bare Ru(0001) slab, C atom (bonded to 3 H and N; one of 8 alike) of intact adsorbed Ti(NMe2)4, surface concentration Γ = 0.99 nm⁻² by r²SCAN on r²SCAN+rVV10 geometries -> ground-state partial charge on C from Bader analysis 0.29 e, Q_Bader of C (final state, incl. core-hole charge) -0.81 e, change in adsorbate Bader electron population from the ground state to the core-hole state (overestimates electron transfer) 0.60, highest minus lowest initial-state C 1s core-level shift (CLS) among like atoms 0.52 eV
an isolated pair of neutral Cu and Ta atoms, lowest electronic state found, the interaction energy over the bare nuclei's repulsion by scalar-relativistic r²SCAN (remark: not checked against measurements) -> screening function φ(0.35 Å) 0.0863, screening function φ(0.4 Å) 0.0663, screening function φ(0.45 Å) 0.0520, screening function φ(0.5 Å) 0.0413, screening function φ(0.6 Å) 0.0265, screening function φ(0.7 Å) 0.0167
β-Si3N4, Os_Si defect, total magnetic moment 1 μB for q = -1 and 0 μB for q = -2, metastable configuration at q = -2 by HISS (remark: one charge is never the lowest (negative U); a lower electronic state was found; such values missed their lab check) -> classical (Franck-Condon) emission energy for radiative electron capture at charge -1 0.60 eV, Franck-Condon photoionization energy for electron release from charge -2 2.18 eV, vertical emission energy for radiative hole capture at charge state -2 4.44 eV, Franck-Condon photoionization energy for hole release from charge -1 6.02 eV
amorphous InGaO_x (In/Ga = 2/1), Ga atom (bonded to 5 O; 3.84 Å from the defect) at an O vacancy (charge 0; the missing O was bonded to 4 In; nearest metals In at 1.9 Å, In at 2.1 Å, In at 2.2 Å, In at 2.6 Å and In at 3.6 Å) by r2SCAN (remark: such values missed their lab check; a learned potential made the glass; it may ionize in a larger cell; the sign means little, as η is near 1) -> ⁷¹Ga quadrupole coupling C_Q (eQV_zz/h) -7.6 MHz, asymmetry parameter η of the electric field gradient tensor 0.91
gas-phase dissociation CF3OCF=CF2⁻ → CF3O⁻ + C2F3, parent molecule: perfluoro(methyl vinyl ether) by ωB97M-V//ωB97X-D3(BJ) (remark: not checked against measurements) -> fragmentation energy at 0 K 0.67 eV
polar orthorhombic (Pca21) Hf0.5Zr0.5O2 with Ca on 6.25% of the cation sites and W on 6.25% of the cation sites, σ = 0, Hf14Zr14Ca2W2O64 SQS (one configuration), monodomain, direction 1 = longest axis, direction 3 = +P defined from the fluorite structure by HSE06 (remark: not checked against measurements) -> e33 -1.50 C/m2, e31 -2.56 C/m2, e32 -1.73 C/m2, e15 -0.39 C/m2, e24 0.57 C/m2
NiSi2 (Fm-3m), W on Ni's site by PBEsol (remark: not checked against measurements) -> formation energy change ΔE_form for a -1.5% hydrostatic change in cell volume 122 meV, formation energy change ΔE_form for a +1.5% hydrostatic change in cell volume -114 meV, E_f(ε) − E_f(0) for biaxial strain ε = -2% in the (001) plane 179 meV, E_f(ε) − E_f(0) for biaxial strain ε = +2% in the (001) plane -19 meV, change in defect formation energy at -1% strain under uniaxial stress along [100] 22 meV, change in defect formation energy at +1% strain under uniaxial stress along [100] -4 meV
adsorbed SiH3SiH on Ni/Si-terminated NiSi(111) by optB88-vdW//rev-vdW-DF2 (remark: the same calculation in rev-vdW-DF2 missed its lab check; some starts fell apart, so it may be short-lived) -> E_form using SiH4 gas and H2 gas as references -0.83 eV
freestanding Hf0.5Zr0.5O2 membrane with (-111) faces and 6 cation layers, derived from the monoclinic P21/c polymorph, Hf and Zr in alternate planes, bare, doped with 1 Si for Hf per 44 Å² cell, dopants in the outermost cation layer by r²SCAN+rVV10 (remark: not checked against measurements) -> site-averaged silicon effective coordination number 4.0, mean silicon bond length ⟨d⟩ 1.643 Å, average atoms-in-molecules (AIM) charge on silicon 3.20 e, mean change of the bond vectors well away from the dopants 0.01 Å
single Mo atom adsorbed on a free-standing 2H-MoS2 monolayer at +2% biaxial strain by dielectric-dependent range-separated hybrid r²SCAN (remark: the same atoms are lower as another defect; such values missed their lab check) -> charge-state transition level (+/0) referenced to the VBM 1.47 eV, charge-state transition level (+/0) under the CBM 0.76 eV, CTL (+1/0) w.r.t. vacuum -5.03 eV, charge-state transition level (0/-) referenced to the VBM 2.03 eV, charge-state transition level (0/-) under the CBM 0.21 eV, CTL (0/-1) w.r.t. vacuum -4.47 eV
loss of one H atom from adsorbed CH3CH2OH to the Cu(111) surface, leaving CH3CH2O* and H* by optB88-vdW//rev-vdW-DF2 (remark: the same calculation in rev-vdW-DF2 missed its lab check) -> activation energy from the adsorbed reactant 1.16 eV, TS energy vs. gas-phase reactant 0.61 eV
the gas-phase dissociative electron attachment e⁻ + GeOF2 → GeOF⁻ + F by r²SCAN-D4//ωB97X-D3(BJ) (remark: not checked against measurements) -> 0 K thermochemical limit for the reaction 1.29 eV
ligand exchange [HfCl(OH)3(H2O)2] + Cl⁻ + H⁺ ⇌ [HfCl2(OH)2(H2O)2] + H2O in water by r²SCAN-D4/SMD//B3LYP-D4 with 12 explicit outer waters (remark: not checked against measurements, and ωB97M-V/SMD's mean absolute error on binding constants is 1.8 log units) -> log10 equilibrium constant (25 °C) -2.4
silicon interstitial in amorphous WSi2, inserted into the largest voids, then relaxed, average over sites by RPBE on r²SCAN geometries (remark: the same calculation in r2SCAN missed its lab check; a learned potential made the glass; single hops understate the barrier to diffusion) -> minimum single-hop barrier 0.70 eV, dissolution energy at the saddle point of the lowest-barrier hop, relative to bulk Si 1.10 eV
t-phase (P42/nmc) ZrO2 with Gd and Ti dopants on 6.25% and 3.12% of the cation sites and compensating vacancies on 1.56% of the O sublattice, fully relaxed Zr29Gd2TiO63 supercell, one special quasi-random structure by r²SCAN+rVV10 (remark: this method missed its lab check) -> one third of the trace of the static dielectric tensor at fixed strain 37.9, smallest eigenvalue of the static ε_r tensor at zero strain change 21.7, intermediate principal value of the clamped static dielectric tensor 42.3, highest principal static relative permittivity at constant strain 49.7
amorphous InZnO_x (In/Zn = 1/3), metal atom (of those within 4 Å) whose 1s level changes most at interstitial H (charge +1) by r2SCAN (remark: such values missed their lab check; a learned potential made the glass; some sites include a lasting rearrangement of the glass) -> zinc-67 quadrupolar coupling magnitude C_Q averaged across 15 sites where the atom is zinc 24.7 MHz, minimum magnitude of the ⁶⁷Zn quadrupolar coupling constant C_Q over 15 sites where that atom is Zn 7.5 MHz, 15-site maximum of the magnitude of C_Q = eQV_zz/h for Zn-67 where the atom in question is Zn 41.9 MHz, spread (1 s.d.) in the absolute value of the nuclear quadrupole coupling constant C_Q of ⁶⁷Zn among 15 sites where the atom is zinc 10.9 MHz
gas-phase reaction SiMe3(OEt) + H2O → SiMe2(OH)(OEt) + CH4 by transition-state theory on PBE0-D3(BJ) (remark: not checked against measurements; the barrier from the reactants' complex may be much higher) -> log10 of the reaction frequency per molecule (s⁻¹) in 100 Pa of co-reactant at 200 °C -17.4, log10 of the reaction frequency per molecule (s⁻¹) in 100 Pa of co-reactant at 300 °C -14.0, log10 of the reaction frequency per molecule (s⁻¹) in 100 Pa of co-reactant at 400 °C -11.6
amorphous oxide with a metal composition of In:Ga:Zn = 1:1:4, O atom (neighbours Zn at 2.01 Å (which has 4 O), In at 2.10 Å (5 O), Zn at 2.10 Å (5 O), In at 2.17 Å (5 O)), defect-free, melt-quenched sample 3, broadened by 1 eV, energy scale aligned to the experimental peak of ZnO by r²SCAN with half a core hole (remark: such values missed their lab check; a learned potential made the glass) -> leading-edge position of the O K-edge XAS at σ_abs = 0.25 Mb 531.20 eV, normalized first moment of the O K-edge XAS spectrum over 528–548 eV 538.80 eV, photon energy of the 1st of 4 absorption maxima at the oxygen K edge 532.8 eV, O K-edge absorption peak energy (2nd of 4 peaks) 535.7 eV, O K-edge XANES peak position (peak 3 of 4) 540.1 eV, X-ray absorption peak energy E_p (O K edge, 4th of 4 peaks) 544.6 eV
the transition state of the gas-phase ligand exchange Al(CH3CH(CH3)O)(CH3)2 + Si2H6 → AlH(CH3)2 + CH3CH(CH3)OSiH2SiH3, singlet path by ωB97X-D3(BJ) -> r(Si–O) for the bond being formed 1.91 Å, Mayer bond order between the bond-forming Si and O atoms 0.53
Si(100)-(2×1):H with H–Si–Si–H dimers, C atom (in C6H18N3Zr; bonded to 3 H and N; one of 6 alike) of the adsorbed product of the step Si-H* + Zr(NMe2)4 → Si-Zr(NMe2)3* + HNMe2, surface concentration Γ = 0.85 nm⁻² by HSE06 ΔSCF on r²SCAN+rVV10 geometries (remark: its lab check passed, but had no case like this; the product may have lower forms) -> C 1s binding energy (referenced to the vacuum level of the adsorbate-free surface, calibrated to one measured line) 290.97 eV
wurtzite GaN alloyed with Dy at 8.33% of the cation sites, fully relaxed Ga44Dy4N48 supercell, one special quasi-random structure by r2SCAN (remark: not checked against measurements) -> static dielectric tensor component ε_11 = ε_22 at constant strain (3 ∥ c) 10.15, ε_zz (static, z ∥ c) at constant strain 11.57
monoclinic ZrO2 (P21/c), Ti on Zr's site, charge +2, spin 1, about C1 symmetry, nucleus: Ti with 7 O at 1.89 to 2.17 Å, part of the defect, 2.11 Å from the atom with the most spin by DD-PBE0 on HSE06 geometries (remark: transition-metal guests' couplings missed their lab check; a lower, rearranged state exists; much of the isotropic part may be the PAW potential's error; the orbital term is left out, and may be large) -> ⁴⁷Ti isotropic hyperfine coupling constant 3.14 MHz
P–O bond cleavage in PO(OH)2-OSi(OH)3 (a cluster model of phosphosilicate glass) by HF2⁻ in aqueous solution, with 3 extra explicit water molecules and 1 M etchant, via an associative route by ωB97M-V/C-PCM//B3LYP-D4 (remark: this method missed its lab check) -> G(reactant complex) − G(separated reactants) at 25 °C -25.7 kJ mol⁻¹, activation free energy ΔG‡ from the isolated reactants to TS1 at 25 °C (H transfer with formation of the P-F bond) 76.1 kJ mol⁻¹, free energy ΔG of the reaction intermediate referenced to infinitely separated reactants (adduct, 25 °C) 57.7 kJ mol⁻¹, ΔG(TS2, P–O cleavage + 3 H transfers) vs. separated reactants at 25 °C 77.3 kJ mol⁻¹, relative Gibbs energy of the post-reaction complex (25 °C, separated reactants as zero) -10.7 kJ mol⁻¹
amorphous SiO2 film surface with an areal OH density of 4.1/nm², reaction O-H* + HfCp2Cl2 → O-Hf(C5H5)Cl2* + CpH (HfCp2Cl2 = dichlorobis(cyclopentadienyl)hafnium) at a full inhibitor layer of (dimethylamino)trimethylsilane (bound by SiMe3(NMe2) + H* → SiC3H9* + C2H7N; 2.8 per nm²), in-plane cell area 1.45 nm² by optB88-vdW//r²SCAN+rVV10 (remark: not checked against measurements; a higher saddle may lie on the way; a spectator ligand has slipped on or left its metal; one patch of a glass that a learned potential made; the slab has a lower form) -> apparent activation energy relative to the separated reactants 3.01 eV, surface reaction barrier starting from the adsorbed state 3.85 eV, E_TS(inhibited) − E_TS(uninhibited), each at its best site 3.10 eV
CH3C(CH)NH adsorbed on Si-terminated CoSi2(111) by rev-vdW-DF2 (remark: this method missed its lab check) -> formation energy referenced to gas-phase CH4, NH3 and H2 2.09 eV
the reaction CH2CCHCCH* → CHCCHCCH* + H* on Mo(110) by rev-vdW-DF2 -> length of the breaking C-H bond in the transition state 1.40 Å, magnitude of the imaginary frequency at the transition state in the rigid-slab approximation 801 cm⁻¹, q_ads(TS), net Bader charge -2.08 e, ZPE(TS) − ZPE(reactant state) -0.12 eV
Heusler LiAg2In (Fm-3m, no. 225) by r2SCAN (remark: not checked against measurements) -> open-sheet share of the Fermi surface area 86 %, closed hole pockets, proportion of FS area 14 %
low-density amorphous InGaZnO4 (4.75 g/cm³), O atom (bonded to 1 In, 1 Ga and 1 Zn; 3.44 Å from the defect) at interstitial H (charge +1; as a hydroxyl; nearest metals Ga at 2.4 Å, In at 2.7 Å, Zn at 2.9 Å, In at 2.9 Å and Zn at 3.2 Å) by r2SCAN (remark: such values missed their lab check; a learned potential made the glass) -> NQCC C_Q for ¹⁷O 5.63 MHz, asymmetry parameter η of the electric field gradient tensor 0.54
amorphous GaZnO_x (Ga/Zn = 5/1), O vacancy holding one H (charge 0; as H on metal; the missing O was bonded to 2 Ga and 1 Zn; nearest metals Ga at 1.8 Å, Ga at 2.0 Å, Zn at 2.4 Å, Ga at 3.1 Å and Ga at 3.1 Å) by HSE06 (remark: not checked against measurements; a learned potential made the glass) -> E(q) − [E(q+1) + E(q−1)]/2 (positive means charge state q is never stable) 1.29 eV
amorphous In-Ga-Zn oxide (In:Ga:Zn = 10:1:1), In atom (neighbours O at 2.08, 2.11, 2.14, 2.14 and 2.20 Å; nearest metal In at 3.15 Å; 2.43 Å from the defect) at an O vacancy (charge +2; the missing O was bonded to 4 In; nearest metals In at 2.3 Å, In at 2.4 Å, In at 2.4 Å, In at 2.8 Å and In at 3.4 Å) by HSE06 on r²SCAN geometries (remark: such values missed their lab check, which had only other elements; a learned potential made the glass) -> ¹¹⁵In C_Q 158 MHz, asymmetry parameter η of the electric field gradient tensor 0.32
the gas-phase protolysis ScCl3 + HN(CH3)2 → Sc(N(CH3)2)Cl2 + HCl by ωB97M-V//ωB97X-D3(BJ) (remark: this method missed its lab check on transition metals' reaction enthalpies) -> ΔH_rxn at 298 K 78.8 kJ mol⁻¹, molar Gibbs energy change on reaction at 100 °C and a pressure of 1 bar 85.0 kJ mol⁻¹, molar Gibbs energy change on reaction at 200 °C and a pressure of 1 bar 86.8 kJ mol⁻¹, molar Gibbs energy change on reaction at 300 °C and a pressure of 1 bar 88.5 kJ mol⁻¹, molar Gibbs energy change on reaction at 400 °C and a pressure of 1 bar 90.1 kJ mol⁻¹
one Ar atom on free-standing monolayer 1H-MoS2 with two neighbouring S vacancies in the upper face, in its physisorption well on the upper side by r²SCAN+rVV10 -> height above the sheet's mid-plane 4.07 Å, lateral offset from the center of the defect 1.64 Å, q_Bader(Ar) -0.01 e, d_min(guest Ar–sheet S) 3.85 Å, d_min(guest Ar–sheet Mo) 4.39 Å, maximum atomic displacement in the sheet 0.00 Å